Simulation summary

At the transition-state theory on rev-vdW-DF2//r2SCAN+rVV10 level, the etch step (*N)2SiF2 + HF(g) + NH3(g) → (*N)SiF3 + *NH + NH3(g) (HF breaking the Si-N back bond, with NH3 as the proton's relay; once the site has reacted with 1 HF; the site also has a dative bond to *NH2) on β-Si$_3$N$_4$(0001) surface with 6.0 OH groups and 6.0 NH groups per nm² (1.50 nm² cell) (remark: r2SCAN+rVV10 missed its lab check on barriers; a higher saddle may lie on the way; a lower path may exist; a proton is already shared or passed in the adsorbed state; the saddle covers only a later part of the step; the surface is metastable, as it has a lower form) shows a log10(k/s⁻¹) for barrier crossing from the adsorbed state at 25 °C of -17.2. According to transition-state theory on rev-vdW-DF2//r2SCAN+rVV10, the reaction SnH4(g) → SnH3* + H* (dissociative adsorption) at the two atoms of one dimer (bare Ge and bare Ge) on clean Si(001) 2×1 (2.36 nm² cell) (remark: r2SCAN+rVV10 missed its lab check on barriers) has a log10(k/s⁻¹) from the adsorbed state at 400 °C of 9.0 and a log10(k/s⁻¹) from the adsorbed state at 600 °C of 9.6. According to transition-state theory on r2SCAN+rVV10, the reaction O-InEt2* + NH3 → O-InEt(NH2)* + C2H6 (co-reactant's ligand exchange; following O-H* + InEt3 → O-InEt2* + C2H6; the grafted In is bonded to one O and one OH of the surface) on α-cristobalite SiO$_2$(101) with a single-silanol density of 4.9 nm⁻² (1.63 nm² cell) (remark: this method missed its lab check on barriers; a lower path may exist) has a log10(k/s⁻¹) from the adsorbed state at 300 °C of 4.5 and a log10(k/s⁻¹) from the adsorbed state at 400 °C of 5.8. According to transition-state theory on HSE06-D3(BJ)//r2SCAN+rVV10, the reaction GeH3CH3(g) → GeH2CH3* + H* (dissociative adsorption; GeH2CH3 goes to the Si rest atom and H to the Si adatom) at an adatom and the nearest rest atom (bare Si and bare Si) on 2×2 adatom structure of clean Si(111) (1.54 nm² cell) (remark: r2SCAN+rVV10 missed its lab check on barriers) has a log10(k/s⁻¹) from the adsorbed state at 800 °C of 8.4 and a log10(k/s⁻¹) from the adsorbed state at 1000 °C of 8.9. According to transition-state theory on HSE06-D3(BJ)//r2SCAN+rVV10, the etch step (*Ge)GeH2F → *GeH + GeHF(g) (GeHF leaving) on Ge(111) surface with each topmost Ge atom bonded to one H atom (1.25 nm² cell) (remark: r2SCAN+rVV10 missed its lab check on barriers; the products lie above the transition state) has a common logarithm of the barrier-crossing rate coefficient in s⁻¹ at 25 °C of -14.9, a common logarithm of the barrier-crossing rate coefficient in s⁻¹ at 250 °C of -2.9 and a common logarithm of the barrier-crossing rate coefficient in s⁻¹ at 600 °C of 3.5.